optB88-vdW//r2SCAN+rVV10 gives the reaction [C4H12NSi]* + Mo(MeCp)(CO)2(NO) → [C4H12NSi]Mo(MeCp)(CO)(NO)* + CO (Mo(MeCp)(CO)2(NO) = dicarbonyl(methylcyclopentadienyl)(nitrosyl)molybdenum) at a full inhibitor layer of bis(dimethylamino)dimethylsilane (bound by SiMe2(NMe2)2 + H* → SiC4H12N* + C2H7N; 1.8 per nm²), less one molecule per cell, on a-Al2O3 (7.2 OH/nm²) (surface cell area 1.11 nm²) (remark: not checked against measurements; one patch of a glass that a learned potential made; the slab has a lower form) a final-state energy with products adsorbed, relative to reactants at infinite separation of 0.35 eV and a reaction energy from the separated reactants to the separated products of 0.62 eV.

ωB97M-V//r2SCAN+rVV10 gives the reaction OH* + tBuCOOH → O2CtBu* + H2O (tBuCOOH = pivalic acid) on SiOCH model surface of methylated a-SiO2 (2.8 Si-CH3/nm², 1.4 OH/nm²) (surface cell area 1.45 nm²) (remark: not checked against measurements; one patch of a glass that a learned potential made; the slab may have a lower form) a final-state energy with products adsorbed, relative to reactants at infinite separation of -0.23 eV, a reaction energy from the separated reactants to the separated products of -0.11 eV and a desorption energy of the gaseous by-product of 0.12 eV.

HSE06-D3(BJ)//r2SCAN+rVV10 with a ωB97M-V cluster correction gives the reaction GeH3* + H* → GeH2* + H2(g) (elimination from an adsorbed fragment; the group's H leaves with the other site's H) at the two atoms of one dimer (Ge-GeH3 and Ge-H) on 2×1-reconstructed Si(001), otherwise H-terminated (2.36 nm² supercell) (remark: not checked against measurements; the path's product lies well above the lowest) a reaction energy ΔE_r to the isolated products of 2.37 eV, an E_rxn, adsorbed final state, no desorption of 2.21 eV and a desorption energy of the gaseous product of 0.16 eV.

optB88-vdW//r2SCAN+rVV10 predicts that the reaction RuCp2 → C10H9Ru* + H* (by C-H scission; RuCp2 = bis(cyclopentadienyl)ruthenium) at a full inhibitor layer of acetic acid (bound by AcOH → C2H3O2* + ½ H2; 6.7 per nm²), less one molecule per cell, on clean Cu(111) surface (surface cell area 1.48 nm²) (remark: not checked against measurements; the inhibitors move aside, over an unknown barrier) has a final-state energy with products adsorbed, relative to reactants at infinite separation of 1.75 eV.

rev-vdW-DF2 gives the reaction Ni(iPr-amd)* → Ni* + iPr-amd* on Ni/Si-terminated NiSi(111) (iPr-amd: N,N'-diisopropylacetamidinate) (remark: this method puts whole depositions too far uphill) a Δ_rE for separately adsorbed species of -0.06 eV.

RPBE//rev-vdW-DF2 predicts that breakdown of W(CO)4 already adsorbed on tungsten (110) into W(CO)3* and CO* (remark: this method puts whole depositions too far uphill) has a Δ_rE for separately adsorbed species of 0.25 eV.

RPBE//r2SCAN+rVV10 predicts that the reaction H* + H* → H2(g) (recombinative desorption) at neighbouring atoms of two dimers in one row (Si-H and Si-H) on otherwise clean silicon (001)-2×1 surface with one phosphorus atom just beneath the site (2.36 nm² supercell) (remark: not checked against measurements; a bare dimer is flat rather than buckled in some state) has a reaction energy ΔE_r to the isolated products of 1.62 eV and an E_rxn, adsorbed final state, no desorption of 2.22 eV.

r2SCAN+rVV10 gives the reaction [C2H3O2]* + Mo(MeCp)(CO)2(NO) → [C2H3O2]Mo(MeCp)(CO)(NO)* + CO (Mo(MeCp)(CO)2(NO) = dicarbonyl(methylcyclopentadienyl)(nitrosyl)molybdenum) at a full inhibitor layer of acetic acid (bound by AcOH + NH2* → C2H3O2* + NH3; 4.3 per nm²) on a-Si3N4 with 4.3 NH2/nm² and 4.3 NH/nm² (surface cell area 1.16 nm²) (remark: not checked against measurements; its edge-sharing tetrahedra may be unusually reactive; one patch of a glass that a learned potential made; the slab has a lower form) a final-state energy with products adsorbed, relative to reactants at infinite separation of 0.76 eV and a reaction energy from the separated reactants to the separated products of 0.87 eV.

rev-vdW-DF2 predicts that F atom transfer from adsorbed CH3F to the Si-terminated (112) surface of tetragonal WSi2, leaving CH3* (remark: not checked against measurements) has a Δ_rE for separately adsorbed species of -3.10 eV.

optB88-vdW//rev-vdW-DF2 gives the reaction SiH(CH3)2* → Si(CH3)2* + H* on Ru(0001) (remark: not checked against measurements) a Δ_rE for separately adsorbed species of -0.03 eV.

RPBE//rev-vdW-DF2 predicts that MoO(OH)(ads) → MoO(ads) + OH(ads) on Si-terminated t-MoSi2(112) (remark: this method puts whole depositions too far uphill) has a Δ_rE for separately adsorbed species of -0.37 eV.

rev-vdW-DF2//r2SCAN+rVV10 predicts that the reaction O-H* + Ru(tmm)(CO)3 → O-Ru(CO)3(tmm·H)* (Ru(tmm)(CO)3 = tricarbonyl(trimethylenemethane)ruthenium) at a full inhibitor layer of aniline (bound by aniline + OH* → C6H6N* + H2O; 3.8 per nm²), less one molecule per cell, on disordered RuO2 layer on Ru(0001), with 3.8 OH per nm² (a model of ruthenium's native oxide) (surface cell area 1.57 nm²) (remark: not checked against measurements; its electronic state is in doubt; one patch of a glass that a learned potential made; other bonds change too) has a final-state energy with products adsorbed, relative to reactants at infinite separation of -0.11 eV.

optB88-vdW//rev-vdW-DF2 gives the reaction SiHN(C(CH3)(NCH3))(CH3)* → SiN(C(CH3)(NCH3))(CH3)* + H* on Rh(111) (remark: not checked against measurements) a Δ_rE for separately adsorbed species of -0.14 eV.

rev-vdW-DF2 gives the reaction Ti(NH2)(Cp)* → Ti(NH2)* + (Cp)* on N/Ti-terminated TiN(100) (remark: this method puts whole depositions too far uphill) a Δ_rE for separately adsorbed species of 2.03 eV.

rev-vdW-DF2 gives the reaction Ir(MeCp)(chd)* + O* → Ir(MeCp)* + cyclo[CH(O)CHCH2CH2CHCH]* on Ir(211) (chd: 1,3-cyclohexadiene) (remark: this method puts whole depositions too far uphill) a Δ_rE for separately adsorbed species of 0.07 eV.

ωB97M-V//r2SCAN+rVV10 gives the etch step (*Si)2SiF2 + F2(g) → (*Si)SiF3 + *SiF (F2 breaking the Si-Si back bond; once the site has reacted with 1 F2) on Si(111) with one F on each top Si atom (1.15 nm² supercell) (remark: not checked against measurements; a ligand bridges two atoms, which the equation doesn't show; an adsorbed atom starts beneath the surface; other bonds change too) a ΔE_rxn (separated reactants → product) of -6.48 eV.

RPBE//rev-vdW-DF2 gives Ni(PF3)4* → Ni(PF3)3* + PF3* on Al/Ni-terminated NiAl(110) (remark: this method puts whole depositions too far uphill) a Δ_rE for separately adsorbed species of -0.23 eV.

r2SCAN+rVV10//rev-vdW-DF2 predicts that the reaction Mo(NH2)Cl* → Mo(NH2)* + Cl* on Mo/N-terminated β-Mo2N(001) (remark: this method puts whole depositions too far uphill; the program warned about an electronic state) has a Δ_rE for separately adsorbed species of 0.63 eV.

r2SCAN+rVV10//rev-vdW-DF2 gives the dissociation of adsorbed Ta(NH2)I to adsorbed TaI and NH2 on N-terminated ε-TaN(10-11) (remark: this method puts whole depositions too far uphill) a Δ_rE for separately adsorbed species of -0.05 eV.

optB88-vdW//rev-vdW-DF2 predicts that the reaction Al(CH3CH(CH2)CH3)Cl* → Al(CH3CH(CH2)CH3)* + Cl* on Al-terminated Al3Ta(110) (remark: this method puts whole depositions too far uphill) has a Δ_rE for separately adsorbed species of 0.45 eV.

HSE06-D3(BJ)//r2SCAN+rVV10 predicts that the etch step (*NH)2(*O)SiF + HF(g) → (*NH)(*O)SiF2 + *NH2 (HF breaking the Si-N back bond) on a-Si2N2O with coverages of 1.7 nm⁻² for NH2, 3.4 nm⁻² for OH and 3.4 nm⁻² for NH (reactant geometry at the Si center: r(Si-F) = 1.59 Å, r(Si-O) = 1.64 Å, r(Si-N) = 1.69, 1.71 Å, the 1.71 Å bond dissociates, in-plane cell area 1.18 nm²) (remark: not checked against measurements; its edge-sharing tetrahedra may be unusually reactive; one patch of a glass that a learned potential made; one site of one small amorphous model; the surface is metastable, as it has a lower form) has a ΔE (separated reactants → product) of -1.12 eV.

PBE0-D3(BJ) on r2SCAN+rVV10 geometries gives the reaction Si-CH3 + H2 → Si-H + CH4 of one molecule with one Si-CH3 bond in low-k organosilicate glass (SiCOH) with a 1:1 CH3:Si ratio (Si22C22O33H66 supercell) (site-averaged over 3 representative bonds) (remark: the same calculation in r2SCAN+rVV10 missed its lab check on reaction energies; the glass is a bond-switching model) an E(reacted glass) + E(gas-phase by-product) − E(pristine glass) − E(gas-phase reactant) of -0.07 eV.

rev-vdW-DF2//r2SCAN+rVV10 gives the reaction OH* + MeSH → SMe* + H2O (MeSH = methanethiol) on a-HfO2 (6.7 OH/nm²) (surface cell area 1.19 nm²) (remark: not checked against measurements; one patch of a glass that a learned potential made; the product isn't quite the equation's) a final-state energy with products adsorbed, relative to reactants at infinite separation of -0.34 eV and a reaction energy from the separated reactants to the separated products of 0.13 eV.

ωB97M-V//r2SCAN+rVV10 gives the reaction [C4H10O3P]H* + Ru(EtCp)2 → [C4H10O3P]Ru(EtCp)* + EtCpH (Ru(EtCp)2 = bis(ethylcyclopentadienyl)ruthenium) at a full inhibitor layer of butylphosphonic acid (bound by BuPO3H2 + OH* → PC4H10O3* + H2O; 4.5 per nm²), less one molecule per cell, on hydroxylated ZrO2(-111) in the monoclinic phase, with 4.5 bridging OH/nm² (surface cell area 1.33 nm²) (remark: not checked against measurements; the reference layer relaxed to a lower form) a final-state energy with products adsorbed, relative to reactants at infinite separation of 1.07 eV and a reaction energy from the separated reactants to the separated products of 2.03 eV.